Crystal, Symmetry, Theory, Remark, Highest-frequency Γ mode without LO–TO splitting [cm^-1]
TiMnMg₂O₅, Ima2, r2SCAN+U, without LO-TO splitting, 804
GaZn₂O₂N, Cmc2₁, r2SCANh, without LO-TO splitting, 723